Calculated properties

| crystal | space group | case | method | remark | result |
|---|---|---|---|---|---|
| V$_2$NbWC$_3$ | R3m | - | HSE12s | - | density of states N(E) averaged over approximately E$_F$ ± 0.2 eV 0.395 states/eV per atom |
| Ti3Co4Ag | P3m1 | - | rMS-RPBEl | - | density of states N(E) averaged over approximately E$_F$ ± 0.2 eV 0.853 states/eV per atom; DOS spin polarization near E$_F$ -27.69 %; highest spin moment of any atom 1.886 Bohr magnetons |
| Al$_4$Mn | I4/m | - | DFT (LDA) | doubtful: it relaxed to a cell whose proportions differ from the given one's by over 8% | density of states N(E) averaged over approximately E$_F$ ± 0.2 eV 0.345 states/eV per atom; highest spin moment of any atom 0.000 Bohr magnetons |
| AuIr$_2$CoY$_2$ | C2/m | - | DFT (LDA) | - | density of states N(E) averaged over approximately E$_F$ ± 0.2 eV 1.013 states/eV per atom; DOS spin polarization near E$_F$ -34.96 %; highest spin moment of any atom 1.199 Bohr magnetons |
| AlMg | C2/m | - | vdW-DF-cx | - | density of states N(E) averaged over approximately E$_F$ ± 0.2 eV 0.402 states/eV per atom |
| titanium | Pm$\bar{3}$n | - | r2SCAN+SOC | - | density of states N(E) averaged over approximately E$_F$ ± 0.2 eV 1.550 states/eV per atom; highest spin moment of any atom 0.672 Bohr magnetons; max. abs. orbital moment on a single atom 0.008 Bohr magnetons |
| CuAgSe$_6$ | C2/m | +2% biaxial strain in the (100) plane | r2SCAN-L | - | density of states N(E) averaged over approximately E$_F$ ± 0.2 eV 0.344 states/eV per atom |
| MnV$_5$Si$_2$ | P$\bar{4}$m2 | +1.5% uniaxial strain along [001], other dimensions held | DFT-r2SCAN | - | density of states N(E) averaged over approximately E$_F$ ± 0.2 eV 0.613 states/eV per atom; σ$_{uniaxial}$ (tensile > 0) 6.677 GPa |
| Ti2NbHfSi4 | Pmmm | on the lattice of Ti2NbVSi4 | vdW-DF2 | - | density of states N(E) averaged over approximately E$_F$ ± 0.2 eV 0.579 states/eV per atom |
| Au$_2$RuO$_5$ | I4mm | - | vdW-DF2 | - | density of states N(E) averaged over approximately E$_F$ ± 0.2 eV 0.426 states/eV per atom |
| CrTa$_2$Te$_6$ | C2/m | - | rVV10 | - | density of states N(E) averaged over approximately E$_F$ ± 0.2 eV 0.663 states/eV per atom; DOS spin polarization near E$_F$ 15.36 %; highest spin moment of any atom 2.833 Bohr magnetons |
| TiWS$_2$Se$_2$ | P$\bar{6}$m2 | -2.4% biaxial strain in the (0001) plane | r2SCAN+D3(BJ) | doubtful: the average over energy may be far from the value at the Fermi level itself, and can even change the other way | density of states N(E) averaged over approximately E$_F$ ± 0.2 eV 0.329 states/eV per atom |
| In$_2$Gd | P6/mmm | - | DFT-HSE06 | - | density of states N(E) averaged over approximately E$_F$ ± 0.2 eV 0.360 states/eV per atom; DOS spin polarization near E$_F$ -28.87 %; highest spin moment of any atom 6.981 Bohr magnetons |
| Ga$_2$Al$_4$IrCe | P4/mmm | - | r2SCAN+SOC | - | density of states N(E) averaged over approximately E$_F$ ± 0.2 eV 0.833 states/eV per atom |
| ZnSc$_6$Se$_2$ | P$\bar{6}$2m | on the lattice of Sc6ZnTe2 | DFT-r2SCAN | - | density of states N(E) averaged over approximately E$_F$ ± 0.2 eV 1.252 states/eV per atom |
| Ga$_2$Hg$_2$Y | I4/mmm | - | DFT-r2SCAN | - | density of states N(E) averaged over approximately E$_F$ ± 0.2 eV 0.192 states/eV per atom |